Calculated properties

## Ca3SbCl3 (Pm-3m)
r²SCAN results
average volume per atom: 30.1 Å³ per atom

## ordered HgTe0.25Se0.75 (P-43m)
PBEsol results
average volume per atom: 30.2 Å³ per atom

## Ga3BP3Sb (Amm2)
HSE06 results
bulk modulus K: 89 GPa

## PtAu2 (C2/m), -1.2% uniaxial strain along [100]
CHGNet 0.3.0 (machine-learned potential) results
remark: without LO-TO splitting
highest optical phonon frequency at Γ: 115 1/cm

## Al3AgTi2 (R-3m)
SevenNet-0 (machine-learned potential) results
bulk modulus K: 117 GPa

## GaRhRuHf (F-43m)
N12 results
lowest optical-branch frequency at the BZ center (negative for an imaginary mode): 168.5 1/cm

## Zr4Ga2CN (P-3m1)
PET-MAD-S 1.6 (machine-learned potential) results
lowest optical-branch frequency at the BZ center (negative for an imaginary mode): 72.87 1/cm

## NiRhAl2 (P3m1), on the lattice of NiCuAl2
PBEsol results
electron-phonon resistivity at 300 K: 13.2 μΩ·cm

## FrRbKNaOBr2 (Imm2)
PBEsol results
bulk modulus K: 16 GPa

## RbMoSO6 (P312)
PBEsol+U results
magnetic moment per atom: 0.11 μ_B/atom

## MnNb5 (P4/mmm)
HSE03 results
calculated bandgap energy: 0.00 eV

## AlGe2Sb (I-42d), ε_biax = +0.8% in the (001) plane
HSE06 results
unit cell dimension a: 5.993 Å
lattice constant c: 11.90 Å
D_calc: 4.570 g/cc
mean NN distance: 2.551 Å
min. Ge–1NN distance: 2.511 Å
maximum first-shell Ge–neighbour separation r_max: 2.671 Å

## L12 Mn3Ge (Pm-3m), -2.4% uniaxial strain along [001]
HSE06 results
calculated bandgap energy: 0.00 eV
experiment: unstrained Mn3Ge (phase not stated): band gap = 0 eV (a metal, no gap)

## Rb2CaZnF6 (Fm-3m), on the lattice of Rb2CaCdF6
AK13 results
calculated bandgap energy: 7.76 eV

## CuZnHgBO4 (I-4)
AM05+U results
density of states within about 0.2 eV of the Fermi energy: 0.338 states/eV per atom
highest spin magnetic moment among all atomic sites: 0.036 μ_B

## Zn3CdMg2O6 (P3m1)
DD-r²SCANH results
calculated min. direct gap: 4.018 eV

## Y3Ru2Ni (P4/mmm), -1% biaxial strain in the (110) plane
SevenNet-0 (machine-learned potential) results
average volume per atom: 19.7 Å³ per atom

## ZnMnTe2 (P-4m2)
MGGAC results
highest spin magnetic moment among all atomic sites: 4.272 μ_B

## GaBP2 (R3m), ε_biax = +0.5% in the (10-10) plane
LDA results
average volume per atom: 15.4 Å³ per atom

## Al3PtWTi (Amm2), -3% uniaxial strain parallel to [010]
r²SCAN results
unit cell dimension a: 4.238 Å
lattice parameter b: 3.529 Å
lattice constant c: 11.99 Å
D_calc: 9.406 g/cc
mean NN distance: 2.616 Å
min. W–1NN distance: 2.600 Å

## Nb2Pb (I4/mmm)
PBEsol+SOC results
lowest optical-branch frequency at the BZ center (negative for an imaginary mode): 137.2 1/cm

## Sn2CdPtBa (Imm2)
HSE06 results
formation enthalpy: -0.66 eV/atom

## Ti4C3 (R3m), in the Mo4C3 lattice
PBEsol results
remark: doubtful
electron-phonon resistivity at 300 K: 75.8 μΩ·cm

## Al2GaN3 (Imm2)
PET-OMat-S (machine-learned potential) results
formation enthalpy: -1.14 eV/atom

## SrCs2F4 (I4/mmm), ε_biax = +0.5% in the (001) plane
HSE06 results
lowest optical-branch frequency at the BZ center (negative for an imaginary mode): 22.79 1/cm

## ordered Mo0.25W0.75 (Immm)
SevenNet-l3i5 (machine-learned potential) results
remark: without LO-TO splitting
highest optical phonon frequency at Γ: 214 1/cm

## Ni8V3Nb (Immm), ε_biax = +0.5% in the (001) plane
HSE06 results
average volume per atom: 11.7 Å³ per atom

## Ba2ZrPdO6 (Fm-3m)
PBEsol results
remark: doubtful
static relative permittivity: 23.7

## Ga2AlZr6N3 (C2/m)
r²SCAN+D3(BJ)-ATM+SOC results
density of states within about 0.4 eV of the Fermi energy: 0.355 states/eV per atom

## CdB2TiO6 (R-3)
revPBE0 results
bulk modulus K: 143 GPa

## NiRu2Mo3 (P-6m2)
SevenNet-0 (machine-learned potential) results
remark: without LO-TO splitting
highest optical phonon frequency at Γ: 219 1/cm

## Hf2Ge (I4/mcm), -1% uniaxial strain along [110]
HSE06 results
lowest optical-branch frequency at the BZ center (negative for an imaginary mode): 81.30 1/cm